| compound | case | method | remark | out-of-plane IR intensity per cell [km/mol] |
|---|---|---|---|---|
| α-cristobalite SiO2(101) surface with 4.9 single silanol groups per nm² | band of the bend of CH bonded to two C and Ru (mixed with the C-C stretch of CH bonded to two C and Ru; the highest in wavenumber of 6 such; 2 modes per cell) at the reacting site before the step O-Ru(C5H5)(CO)2* + H2O → O-Ru(OH)(CO)2* + CpH (earlier: RuCpEt(CO)2 binds at O-H and loses Et as C2H6), cell area 1.6 nm² | r2SCAN+rVV10 | not checked against measurements | 6.1 |